Crystal & System & Theory & Remark & Average segregation energy per antisite atom relative to a substitutional site in bulk CuAl2 (negative if bound) [eV] \\
\hline
Al substituting for Cu at the asymmetric 37° grain boundary (-4 -3 5)/(-1 0 1) in θ-CuAl2 & lowest arrangement found, 3.47 antisite atoms per nm² & RPBE & not checked against measurements & -0.39 \\